Q: What does r²SCAN on HSE06 geometries give for an interstitial Ir atom (Ir(i)) in m-HfO2 (charge 0, spin 1/2, about C1 symmetry, nucleus: O with 3 Hf at 2.05 to 2.18 Å and 1 Ir at 2.47 Å, 2.47 Å from the atom with the most spin) (remark: this charge is never the stable one; the sign means little, as η is near 1)?
A: The quadrupolar coupling constant χ of oxygen-17 is 1.34 MHz.